DFT results

[r2SCAN] Hf3Co2Zn3 (P-62m): magnetic moment = 0.00 μB/atom
[r2SCAN] Mn3FeGe2 (Ibam): magnetic moment = 0.00 μB/atom
[r2SCAN] Mn3CoSi4 (R3): magnetic moment = 0.78 μB/atom
[r2SCAN] BaZr(BO3)2 (R-3c): magnetic moment = 0.00 μB/atom
[r2SCAN+rVV10] Sc5GeTe5 (C2/m): magnetic moment = 0.00 μB/atom
[r2SCAN] ZrNb2Al4 (I4/mmm): magnetic moment = 0.00 μB/atom
[r2SCAN] Rh2Ir3 (I4/mmm): magnetic moment = 0.00 μB/atom
[r2SCAN] half-Heusler ScPtSb (F-43m): magnetic moment = 0.00 μB/atom
[r2SCAN] La4SnSb2 (I-42d) (remark: the magnetic order is undecided): magnetic moment = 0.22 μB/atom
[r2SCAN] Zn3Al2S6 (C2): magnetic moment = 0.00 μB/atom
[r2SCAN] CaTaB4 (Pbam): magnetic moment = 0.00 μB/atom
[r2SCAN] Y6Al2N (Fm-3m): magnetic moment = 0.00 μB/atom
[r2SCAN] Ag2GaAlTe4 (I-4): magnetic moment = 0.00 μB/atom
[r2SCAN] Ni7Ir (Fm-3m): magnetic moment = 0.76 μB/atom
[r2SCAN] ScZrN2 (R-3m): magnetic moment = 0.00 μB/atom
[r2SCAN] tristrontium tungstate (P2_1/c): magnetic moment = 0.00 μB/atom
[r2SCAN] Ca3LaAu2 (Pmc21): magnetic moment = 0.00 μB/atom
[r2SCAN] hexagonal Mn3Ge (P6_3/mmc): magnetic moment = 0.66 μB/atom; vs observed: Mn3Ge (D0_22, I4/mmm): saturation moment per atom 0.23 μB (298 K, composition Mn3.4Ge)
[r2SCAN] ScZr2In (P4/mmm): magnetic moment = 0.00 μB/atom
[r2SCAN] Hf2Sn (Pnma): magnetic moment = 0.00 μB/atom
[r2SCAN] Ti6N (P-31m): magnetic moment = 0.00 μB/atom
[r2SCAN] ScTi9N9 (P-1): magnetic moment = 0.00 μB/atom
[r2SCAN] CoGaGe2 (Cmcm): magnetic moment = 0.00 μB/atom
[r2SCAN] Nb3GaC (Pm-3m): magnetic moment = 0.27 μB/atom
[r2SCAN] Pr2BiO2 (I4/mmm) (remark: 4f moments left out): magnetic moment = 0.00 μB/atom
[r2SCAN] Ti3V2Ge3 (P6_3/mcm): magnetic moment = 0.00 μB/atom
[r2SCAN] Li2AuSn (F-43m): magnetic moment = 0.00 μB/atom
[r2SCAN] Hf5GaSn3 (P6_3/mcm): magnetic moment = 0.00 μB/atom
[r2SCAN] cubic double perovskite Ba2ScTaO6: magnetic moment = 0.00 μB/atom
[r2SCAN+rVV10] aluminum orthoarsenate (P3_121): magnetic moment = 0.00 μB/atom
[r2SCAN] Dy3Pd2Hg3 (P-62m) (remark: 4f moments left out): magnetic moment = 0.00 μB/atom
[r2SCAN] HfTiRu2 (P4/mmm): magnetic moment = 0.00 μB/atom